When an In atom (bonded to 6 O; to 5 O without the defect; 3.79 Å from the defect) at an O vacancy holding two H (charge 0; as two H on metals; the missing O was bonded to 2 Ga and 1 Zn; nearest metals Ga at 1.9 Å, Zn at 2.1 Å, Ga at 2.2 Å, In at 3.4 Å and Ga at 3.7 Å) in amorphous InGaZnO4 of low density (5.24 g/cm³) is calculated with r2SCAN (remark: not checked against measurements; a learned potential made the glass; with the core hole its sign may differ), the initial-state In 1s core-level binding energy shift relative to the In average in the defect-free film is 0.04 eV and the initial-state indium 1s core-electron binding energy minus that of the same atom without the defect is -0.01 eV.